Calculations on gaseous Mo(CO)5(CNMe)⁺ (doublet, cation of: pentacarbonyl(methyl isocyanide)molybdenum) with ωB97X-D3(BJ) yield a minimum Mo–C distance between central atom and ligand of 2.098 angstrom, a longest centre–ligand distance r_max(Mo–C) of 2.170 angstrom, a smallest carbon–molybdenum–carbon angle of 85 ° and a largest carbon–molybdenum–carbon bond angle of 179 °.
With ωB97M-V//ωB97X-D3(BJ), we obtain for gaseous AsS2 (name: arsenic disulfide) an E(anion//anion) − E(anion//neutral) of -0.35 eV.
Calculations on gaseous FeCp(CO)⁺ (quintet, cation of: carbonyl(cyclopentadienyl)iron) with r²SCAN-D4//ωB97X-D3(BJ) (remark: the singlet is spin-contaminated, so the true gap may differ much; a ground state's spin is unsure) yield a relative electronic energy of the singlet (quintet = 0) of 0.11 eV.
Calculations on diffusion of the interstitial H along the Σ7 (321)[-111] symmetric tilt grain boundary in diamond-cubic Si (charge -1) with HSE06 (remark: not checked against measurements; no finite-size charge correction) yield a barrier height for diffusive migration along [-111] of 1.00 eV, a barrier height for diffusive migration along [1-45] of 1.00 eV and a lowest-direction migration energy relative to bulk of 0.54 eV.
With LAK on r²SCAN geometries, we obtain for an O atom (bonded to 2 In and 1 Ga; 2.71 Å from the defect) at an O vacancy holding two H (charge 0; as two H on metals; the missing O was bonded to 2 Ga and 1 Zn; nearest metals Ga at 1.7 Å, Ga at 1.9 Å, Zn at 2.0 Å, Zn at 3.8 Å and In at 3.9 Å) in amorphous InGaZnO4 (remark: such values missed their lab check; a learned potential made the glass) a ¹⁷O NMR quadrupolar coupling parameter C_Q of 3.79 MHz.
Calculations on the O in-diffusion saddle point at the (0001)-oriented Ru surface (most weakly bound O adatom at a coverage of 5.2 atoms/nm² (3 per cell), the rest remaining adsorbed, between its most stable surface site and its most stable subsurface site within 2.15 Å of the surface) with rev-vdW-DF2 yield an O height above the topmost atoms of the clean surface of -0.66 angstrom, a closest oxygen–ruthenium contact distance of 1.93 angstrom, a nearest-neighbor O–O distance between this atom and the rest of the layer of 2.63 angstrom and an atoms-in-molecules (AIM) charge of oxygen of -0.90 e.
With scalar-relativistic r²SCAN, we obtain for an isolated pair of neutral Cu and Sr atoms (lowest electronic state found, head-on collision, by centre-of-mass energy) (remark: not checked against measurements) a classical turning point at 1 eV of 1.925 angstrom, a classical turning point at 3 eV of 1.777 angstrom, a classical turning point at 10 eV of 1.536 angstrom, a classical turning point at 30 eV of 1.293 angstrom, a classical turning point at 100 eV of 1.027 angstrom and a classical turning point at 300 eV of 0.807 angstrom.
With RPBE + transition-state theory with a kT/h prefactor, we obtain for an O vacancy near the interface of amorphous SiO2 on amorphous InGaZnO4 (model 2) (2.1 Å into the amorphous InGaZnO4 from interface 2, total charge 0, reaction: the O vacancy + H2 → 2 H on its cations) (remark: one path at one site in one model; the H2 is bound to the site; not checked against measurements) a log10(k_rev/s⁻¹) with zero-point energy correction at 125 °C of 4.7 and a log10(k_rev/s⁻¹) with zero-point energy correction at 400 °C of 8.3.
Calculations on an O atom (bonded to 1 In and 2 Ga; 2.62 Å from the defect) at interstitial H (charge +1; as a hydroxyl; nearest metals Ga at 2.3 Å, Ga at 2.5 Å, Ga at 2.5 Å, In at 2.6 Å and Zn at 3.0 Å) in amorphous In-Ga-Zn oxide (In:Ga:Zn = 2:2:1) with LAK on r²SCAN geometries (remark: such values missed their lab check; a learned potential made the glass; the sign means little, as η is near 1) yield a ¹⁷O NMR quadrupolar coupling parameter C_Q of -4.42 MHz.
Calculations on beryllium at a substitutional site (Be_C) in diamond (C) with G0W0@r²SCAN + r²SCAN relaxation energies (remark: an unsure finite-size correction; the host's gap may be too narrow; not converged with the cell's size; not checked against measurements) yield a (-/2-) CTL above the VBM of 2.45 eV.
Calculations on Y–O bond cleavage in Y(OH)2(H2O)-OY(OH)2(H2O) (a cluster model of Y2O3) by HF together with H3O⁺ in aqueous solution (explicit solvation by 3 extra waters, 1 molar etchant in preassociated form, bond from metal to entering group formed first) with ωB97M-V/SMD//B3LYP-D4 (remark: this method missed its lab check; includes the metal's uptake of water; the metal may hold too few waters; forms with a further bridge, which can be much lower, were left out) yield a ΔE_elec of the product complex vs. separated reactants of -265.6 kJ/mol.
With r2SCAN, we obtain for a platinum-on-hafnium substitution (Pt_Hf) in ordered Hf0.5Zr0.5O2 (Pc) (total magnetic moment 1 μB for q = -5 and 0 μB for q = -6) (remark: it has rearranged away from the named sites; one charge is never the lowest (negative U); an unsure charge correction; the host also self-traps holes; such barriers missed their lab check, and real ones can be far lower) a hole capture barrier from Marcus theory (initial charge state -6) of 1.41 eV.
With PBEsol on r²SCAN geometries, we obtain for Hg at an Pd site in a-Pd78Cu6Si16 (site average) (remark: the same calculation in r2SCAN missed its lab check; a learned potential made the glass; only 2 sites gave a value; sites were chosen for an easy hop of the host's atom) a relative activation energy for vacancy hopping vs Pd (barrier difference less binding) of -0.32 eV.
Calculations on the reaction Ga(C2H5)3(g) → Ga(C2H5)2* + C2H5* (dissociative adsorption) at the two atoms of one dimer (bare As and bare As) on bare GaAs (001) slab with a c(4×4)β surface reconstruction (site: central dimer of a block, cell area: 1.28 nm²) with r²SCAN+rVV10 yield a bond distance of the new Ga-As bond in the product state of 2.50 angstrom and a bond distance of the new C-As bond in the product state of 1.97 angstrom.
With PBEsol, we obtain for MgO (Fm-3m) ((111)[-1-12] shear loading, all other σij = 0) (remark: past the first instability in r2SCAN) a τ_true(γ = 17.5%) of 14.2 GPa, a τ_true(γ = 21%) of 15.3 GPa, a τ_true(γ = 24.5%) of 15.9 GPa, a τ_true(γ = 28%) of 16.0 GPa, a τ_true(γ = 31.5%) of 15.7 GPa and a τ_true(γ = 35%) of 15.1 GPa.
With harmonic transition-state theory on optB88-vdW//rev-vdW-DF2, we obtain for the reaction AlH(acac)* → Al(acac)* + H* on Rh(111) (acac: acetylacetonate) (remark: the same calculation in rev-vdW-DF2 missed its lab check on barriers) a log10 k_fwd (s⁻¹) at 200 °C of 12.6, a log10 k_fwd (s⁻¹) at 300 °C of 12.7, a log10 k_fwd (s⁻¹) at 400 °C of 12.8 and a log10 of the reverse rate coefficient in s⁻¹ per surface site at 300 °C, for unit coverages of the reacting species of 13.1.
With PBE0-D3(BJ)//ωB97X-D3(BJ), we obtain for gaseous Al2Me6 (name: trimethylaluminium dimer) (remark: not checked against measurements) an adiabatic electron affinity (rearranged anion) of 0.45 eV and a vertical detachment energy of the rearranged anion of 2.61 eV.
With ωB97M-V//ωB97X-D3(BJ), we obtain for the gas-phase dissociation Ta(NtBu)(NEtMe)2⁻ → Ta(NtBu)(NEtMe)⁻ + NEtMe (remark: not checked against measurements) a dissociation energy at 0 K of 3.76 eV.
With ωB97M-V//ωB97X-D3(BJ), we obtain for gaseous RuO2I2⁻ (anion of: diiododioxoruthenium) a multiplicity of the electronic ground state of 2.
Calculations on gaseous Si(nPr)(OMe)2 (name: dimethoxo(propyl)silicon) with r²SCAN-D4//ωB97X-D3(BJ) (remark: not checked against measurements) yield a vertical IP of 7.08 eV, an IE_ad of 5.88 eV, a vertical electron affinity of 0.26 eV, an adiabatic EA of 1.01 eV and a VDE of the anion of 1.73 eV.
With transition-state theory on r²SCAN+rVV10, we obtain for the reaction Hf(OiPr)4 → C12H27HfO4* + H* (by C-H scission; Hf(OiPr)4 = tetraisopropoxohafnium) at a full inhibitor layer of butanethiol (bound by BuSH → C4H9S* + ½ H2; 6.1 per nm²) on clean (111) facet of Cu (A = 1.48 nm², P = 10 Pa) (remark: not checked against measurements; a surface atom is drawn up, over an unknown barrier; from a constrained structure, not a true saddle; with estimated vibrations) an Arrhenius activation energy Ea with the adsorbed state as initial state, T = 250 °C of 3.57 eV, a log10 of the pre-exponential factor for the reaction from the adsorbed state in s⁻¹ at 250 °C of 11.9, a log10(k/s⁻¹) from the adsorbed state at 250 °C of -22.4 and a lg of the reactive collision probability at the surface at 250 °C of -36.8.
Calculations on MoF6 on β-Ga2O3(010) with a fluorinated surface of 2.9 terminal and 8.7 bridging F per nm² (molecularly adsorbed at 0.73 per nm²) with r²SCAN+rVV10 (remark: not checked against measurements; the surface is metastable, as it has a lower form) yield an adsorption energy (negative if bound) of -1.12 eV.
Calculations on the reaction N2(g) → N2* (addition to dangling bonds; one N atom bonds to each site) at two neighbouring top atoms (bare Si and bare Si) on 4H-SiC(0001) with all other sites capped by H (surface cell area 0.98 nm²) with rev-vdW-DF2//r²SCAN+rVV10 (remark: r2SCAN+rVV10 missed its lab check on barriers; a spin crossing wasn't calculated; its electronic state is in doubt) yield a forward reaction barrier from the adsorbed state of 0.11 eV, an ETS − E(separated reactants) of -0.17 eV, a reverse barrier of 0.63 eV and an overall reaction barrier, maximum energy rise from any state to a subsequent state of 0.19 eV.
With r²SCAN+rVV10, we obtain for Ir_2 on low-temperature (α) cristobalite SiO2(101), 4.9 Cl·nm⁻² (energetically preferred 3D or upright adsorption geometry) a min. d(Ir–Ir), intracluster of 2.21 angstrom, a shortest distance to a surface O atom of 2.37 angstrom, a sum of the Bader charges of the cluster atoms of -0.01 e, a cluster-projected net spin moment, Hirshfeld scheme of 3.8 μ_B and a cluster–support adhesion energy, E_adh (gas-phase cluster fixed in the adsorbed geometry as reference, positive for binding) of 0.80 eV.
Calculations on the reaction 6 Pt(CH3)2(cod)(g) + 5 SiHCl3(g) → Pt6Si5(s) + 6 CH2CHCCH(g) + 12 C2H2(g) + 7 H2(g) + 12 CH3(g) + 15 HCl(g) (cod: 1,5-cyclooctadiene) with CCSD(T) with measured sublimation enthalpies and rev-vdW-DF2's formation energy of the solid yield a 298 K reaction enthalpy of 59.90 eV.
With scalar-relativistic r²SCAN, we obtain for a free pair of neutral copper and iodine atoms (Cu → I (at rest), vs. E_lab, classical scattering on the repulsive part of V(r), lowest state found) (remark: not checked against measurements) a nuclear stopping cross section at 150 eV of 288 eV Å², a nuclear stopping cross section at 450 eV of 562 eV Å², a nuclear stopping cross section at 1501 eV of 1050 eV Å² and a nuclear stopping cross section at 4502 eV of 1670 eV Å².
Calculations on the solution-phase reaction S(O)2(OH)(OOH) + SiH(SiH3)3 → H2SO4 + Si(OH)(SiH3)3 (solvent: water) (1 M undissociated species in pure water, implicit solvent only) with DLPNO-CCSD(T)/CBS//B3LYP-D4 plus ωB97M-V/SMD solvation (remark: checked against only a few measurements) yield a ΔG at 25 °C of -421.6 kJ/mol.
Calculations on diffusion of the Sc vacancy along the Σ5 (210)[001] symmetric tilt grain boundary in L12 Al3Sc with RPBE (remark: not checked against measurements) yield a barrier height for diffusive migration along [001] of 1.74 eV, a barrier height for diffusive migration along [1-20] of 2.26 eV, a lowest-direction migration energy relative to bulk of -1.49 eV and a migration barrier in the easiest direction minus the bulk's, plus the segregation energy of -1.75 eV.
With transition-state theory on HSE06-D3(BJ)//r²SCAN+rVV10, we obtain for the reaction O-[C3H9Si]* + Ru(EtCp)2 → O-Ru(EtCp)* + [C3H9Si]EtCp (Ru(EtCp)2 = bis(ethylcyclopentadienyl)ruthenium) at a full inhibitor layer of (dimethylamino)trimethylsilane (bound by SiMe3(NMe2) + H* → SiC3H9* + C2H7N; 2.5 per nm²), less one molecule per cell, on amorphous HfO2 with 6.7 OH per nm² (1.19 nm² cell, gas at 10 Pa) (remark: not checked against measurements; a higher saddle may lie on the way; an unconfirmed saddle; one patch of a glass that a learned potential made; with estimated vibrations) a log10 of the net turnover frequency in s⁻¹ at 150 °C, neglecting competing reactions of -44.9, a log10 of the net turnover frequency in s⁻¹ at 250 °C, neglecting competing reactions of -36.6 and a log10 of the net turnover frequency in s⁻¹ at 350 °C, neglecting competing reactions of -31.0.
With r2SCAN, we obtain for the (30-31) symmetric tilt boundary about the [1-210] axis in hexagonal close-packed Os a largest interstitial void radius, measured to the nearest nucleus of 2.16 angstrom.
With HSE06 on r²SCAN+rVV10 geometries, we obtain for layered hexagonal phase of Al0.75Sc0.25N with zirconium on 18.8% of the cation sites and a compensating cation-vacancy concentration of 6.25% of those sites, constrained to stay flat (cell and ions relaxed to zero stress, single Al24Sc12Zr9N48 SQS cell) (remark: not checked against measurements) an E − Ewz of 34.7 meV per formula unit.
With ωB97X-D3(BJ), we obtain for gaseous Sn(tBu)(NMe2)3⁻ (doublet, anion of: (tert-butyl)tris(dimethylamido)tin) a stockholder (Hirshfeld) charge on Sn of 0.42 e, a total Hirshfeld charge of the C(CH₃)₃ moiety of -0.28 e, a Hirshfeld charge per dimethylamido ligand of -0.38 e, a Hirshfeld spin density on Sn of 0.42, a Hirshfeld spin population on the tert-butyl ligand of 0.08 and a lowest Hirshfeld spin population of any NMe2 ligand of 0.01.